crystal  case  theory  remark  C–H bond length [Å]  d_C-C [Å]  height relative to the topmost heavy atom of the surface before adsorption [Å]
α-cristobalite SiO2(101) with 2.4 OSiMe3 and 2.4 OH per nm²  C atom (bonded to 3 H and C; one of 2 alike) of intact adsorbed AlMe2(OiPr), coverage 0.61 per nm²  r2SCAN+rVV10  one of several forms of this termination  1.09  1.52  1.3